Simulation summary

Compound & Space group & Method & Remark & Formation energy [eV/atom] \\
\hline
intermetallic YZr$_{2}$Ni$_{2}$ & I4/mmm & MACE-MPA-0 (machine-learned potential) & doubtful: it relaxed to a cell whose proportions differ from the given one's by over 8% & -0.2 \\
BiSc$_{4}$Sb$_{3}$Se$_{4}$ & I4mm & PBEsol & - & -1.1 \\